Calculated properties

Q: What does HISS give for a pair made of a substitutional B atom and H in an interstitial position in cubic diamond (C) (net magnetization 0 μB (q = 0), 1 μB (q = -1)) (remark: the pair isn't bound at some charges; one vibration describes it poorly; from an extrapolated curve; such barriers missed their lab check, and real ones can be far lower)?
A: The Eb (Marcus), electron capture, q = 0 is 0.12 eV.

Q: What does RPBE//rev-vdW-DF2 give for the reaction AlH(N(CH3)2)* → AlH* + N(CH3)2* on Al/Cu-terminated θ-CuAl2(101) (remark: this method puts whole depositions too far uphill)?
A: The ΔE_rxn (species adsorbed separately) is 0.12 eV.

Task: estimate the RPBE on rescaled r2SCAN geometries result for cleavage through a sheet of Zn on Ru sites in the (0001) plane of Ru (P63/mmc) (Zn coverage 3.95 atoms nm⁻² or 1 per 4 primitive 1×1 cells, no net cell charge, cleavage through a 2.13 Å interlayer gap) (remark: not checked against measurements; may be of another magnetic state).
Answer: relaxed W_sep (total for the two surfaces) 4.09 J/m^2

Task: estimate the HISS result for a C substitutional on La in hexagonal La2O3 (P-3m1) (net magnetization 1 μB (q = +2), 0 μB (q = +1)) (remark: the same atoms are lower as another defect).
Answer: ΔQ (+2/+1) 4.10 amu^½ Å and peak atomic displacement for the +2/+1 charge-state pair 0.26 Å